When Bi substituting for Hg in montroydite (HgO) in Pnma (1 in 16) is calculated with r2SCAN+D3(BJ), the lattice constant a is 6.777 Å, the lattice constant b is 5.438 Å, the lattice constant c is 3.525 Å, the mean distance from the doped site to its 2 nearest neighbours is 2.273 Å and the change in volume per atom is -0.248 %.
We ran MS-PBEl on AsScY(100) surface in P4/nmm, tetragonal (slab thickness = 10.2 Å) and found that its density of states within about 0.2 eV of the Fermi level is 0.996 states/eV per atom.
When Ba4I2SeTe in Cmmm, orthorhombic is calculated with DFT (r2SCAN), the volume is 40.9 Å³/atom.
We ran MACE-MPA-0 (machine-learned potential) on Ga substituting for Ge in Ti2GeN in R-3m (1 in 7) and found that its substitution energy is -0.02 eV.
We ran MS0 on a Mn_Sb center in SSb3Te4Y8 in R-3m, rhombohedral (1/6 substitution) and found that its density of states within about 0.4 eV of the Fermi level is 0.421 states/eV per atom.
When a neutral C interstitial in Nb4IrPd3Si4 in Pm (24-atom cell) is calculated with DFT-PBEsol, the density of states within about 0.4 eV of the Fermi level is 0.532 states/eV per atom.
When the (11-20) surface of Ba2Pt in R-3m (6.8 Å film) is calculated with TM (remark: doubtful: it includes the strain energy of another functional's geometry), the surface energy is 0.59 J/m2.
When a thin film exposing the (100) face of Al3IrLa (approximately 9 Å thick, with In on the outermost Al sites) is calculated with DFT (r2SCAN) (remark: doubtful), the density of states within about 0.2 eV of the Fermi level is 0.671 states/eV per atom.